## weberite-type La₃TaO₇
r2SCANh results
calculated direct band gap: 4.98 eV
calculated electronic band gap E_g with SOC included: 4.83 eV
crystal density: 7.17 g/cm³
signed distance to the hull of all other phases (positive above): -53 meV atom⁻¹
expt.: band gap 4.6 eV (orthorhombic weberite)

## CuMg₂GaS₄ [I4̄2m]
HSE06 results
calculated direct band gap: 2.96 eV

## CuPtF₆ [P1̄]
HSE06 results
calculated direct band gap: 3.14 eV
crystal density: 6.05 g/cm³
signed distance to the hull of all other phases (positive above): -69 meV atom⁻¹

## KYTe2 [R-3m]
HSE06 results
calculated direct band gap: 3.03 eV
calculated electronic band gap E_g with SOC included: 1.71 eV
crystal density: 4.46 g/cm³
signed distance to the hull of all other phases (positive above): -142 meV atom⁻¹